Computed values

[optB86b-vdW] InPd₆La in P4/mmm, Hg_In center, 1-in-4 replacement (remark: doubtful: it includes the strain energy of another functional's geometry): energy of substitution = 1.4 eV
[DFT-r2SCAN] delafossite PdCoO2 in R-3m, Re substituting for Co, 1 in 7 (remark: doubtful): energy of substitution = 1.4 eV
[r²SCAN+rVV10] CoRb₅TeO₂ in P4/mmm, Cs_Rb center (10-fold site), 1-in-20 replacement: energy of substitution = 0.0 eV
[DFT-r2SCAN] BiIn₂LaTe₄ in P2/m, Ti_Bi center, 1-in-4 replacement: energy of substitution = -1.0 eV
[MACE-MPA-0 (machine-learned potential)] LaIrSiN in P4/nmm, P substituting for N, 1 in 8: energy of substitution = 0.9 eV
[r²SCAN+D3(BJ)-ATM] GeSiN2O in Pc, P substituting for N (site 1 of 4), 1 in 16 (remark: doubtful: it includes the strain energy of another functional's geometry): energy of substitution = 3.8 eV
[DFT-HSE06] Mn₄MoTi in F4̄3m, Fe_Mn center, 1-in-16 replacement (remark: doubtful: it includes the strain energy of another functional's geometry): energy of substitution = -0.3 eV
[PET-OMat-S (machine-learned potential)] edgarite (FeNb₃S₆) in P6₃22, Zn_Fe center, 1-in-4 replacement: energy of substitution = -0.4 eV
[DFT-r2SCAN] ordered ZrS₁.₅Se₀.₅, Cl_S center (site 1 of 3) in a sheet, 1-in-18 replacement (remark: doubtful): energy of substitution = -0.3 eV
[DFT-HSE06] Ag in Fm-3m, Pb substituting for Ag, 1 in 27 (remark: doubtful): energy of substitution = 0.1 eV
[DFT-r2SCAN] ZnCoSr₂O₂Se₂ in Cm, F_O center (next to 1 Zn), 1-in-8 replacement: energy of substitution = -0.5 eV
[BEEF-vdW] PtIrLa₃ in C2/m, Fe_Pt center, 1-in-6 replacement (remark: doubtful: it includes the strain energy of another functional's geometry): energy of substitution = 3.0 eV
[DFT-PBEsol] TiCrAs in P-62m, Al substituting for As (next to 6 Cr and 3 Ti), 1 in 9: energy of substitution = 1.9 eV
[MS-B86bl] Hf2WAl3 in R-3m, Sn substituting for Al, 1 in 12 (remark: doubtful: it includes the strain energy of another functional's geometry): energy of substitution = 0.6 eV
[MACE-MPA-0 (machine-learned potential)] NiV in Pnma, Au_Ni center (11-fold site), 1-in-16 replacement: energy of substitution = 0.9 eV
[DFT-HSE06] Cu₂AgSrSb₂ in P3̄m1, Hf_Sr center, 1-in-4 replacement (remark: doubtful: this method may have relaxed the cell to another structure than the given one): energy of substitution = 1.3 eV